Simulation summary

monoclinic Cs2ScAlTe4 (space group C2, No. 5) by PET-OMAD-S (machine-learned potential) → bulk modulus B0 12 GPa